DFT results

gaseous ZrCl(OH)2, name: chlorodihydroxozirconium by ωB97M-V without VV10//ωB97X-D3(BJ) (remark: not checked against measurements) => mean static electronic polarizability volume α′ 10.4 Å^3
gaseous Ta(NH2)5, name: pentaamidotantalum by ωB97M-V without VV10//ωB97X-D3(BJ) (remark: not checked against measurements) => mean static electronic polarizability volume α′ 14.3 Å^3
gaseous GeMe3(NEtMe), name: (ethylmethylamino)trimethylgermane by ωB97M-V without VV10//ωB97X-D3(BJ) (remark: not checked against measurements) => mean static electronic polarizability volume α′ 17.0 Å^3
gaseous AsF4, name: arsenic tetrafluoride by ωB97M-V without VV10//ωB97X-D3(BJ) (remark: not checked against measurements) => mean static electronic polarizability volume α′ 4.98 Å^3
gaseous NbF5(CO), name: carbonylpentafluoroniobium by ωB97M-V without VV10//ωB97X-D3(BJ) (remark: not checked against measurements) => mean static electronic polarizability volume α′ 8.03 Å^3
gaseous NbBr3, name: niobium tribromide by ωB97M-V without VV10//ωB97X-D3(BJ) (remark: not checked against measurements) => mean static electronic polarizability volume α′ 17.3 Å^3
gaseous SiBr(NMe2)2, name: bromobis(dimethylamido)silicon by ωB97M-V without VV10//ωB97X-D3(BJ) (remark: not checked against measurements) => mean static electronic polarizability volume α′ 18.3 Å^3
gaseous TeO2(OH)2, name: dihydroxodioxotellurium by ωB97M-V without VV10//ωB97X-D3(BJ) (remark: not checked against measurements) => mean static electronic polarizability volume α′ 7.78 Å^3
gaseous RhClBr, name: bromochlororhodium by ωB97M-V without VV10//ωB97X-D3(BJ) (remark: not checked against measurements) => mean static electronic polarizability volume α′ 11.5 Å^3
gaseous SeMeBr, name: bromo(methyl)selenium by ωB97M-V without VV10//ωB97X-D3(BJ) (remark: not checked against measurements) => mean static electronic polarizability volume α′ 9.65 Å^3
gaseous SiMe2Cl, name: chlorodimethylsilicon by ωB97M-V without VV10//ωB97X-D3(BJ) (remark: not checked against measurements) => mean static electronic polarizability volume α′ 10.6 Å^3
gaseous AlCl2(OPh), name: dichloro(phenoxo)aluminium by ωB97M-V without VV10//ωB97X-D3(BJ) (remark: not checked against measurements) => mean static electronic polarizability volume α′ 18.3 Å^3